Calculated properties

the reaction cyclo[C(CH2CH3)CHCH(O)CHCH]* → cyclo[C(CHCH3)CHCH(O)CHCH]* + H* on Ru(10-11) by RPBE//rev-vdW-DF2 (remark: not checked against measurements) => reaction energy with each species adsorbed separately -0.37 eV
amorphous SiO2 film surface with an areal OH density of 4.1/nm², methoxo(methyl)bis(methylcyclopentadienyl)hafnium adsorbed on a full inhibitor layer of butylphosphonic acid (bound by BuPO3H2 + OH* → PC4H10O3* + H2O; 3.4 per nm²), less one molecule per cell,, 1.45 nm² surface unit cell by r²SCAN+rVV10 (remark: a better pose may have been missed; one patch of a glass that a learned potential made; the slab has a lower form) => shortest H–P distance between the molecule and an inhibitor (H in the molecule, P in the inhibitor) 2.95 Å, h(Hf) of the precursor above the uppermost heavy atom of the unperturbed layer -0.2 Å, Bader charge of the adsorbate 0.01 e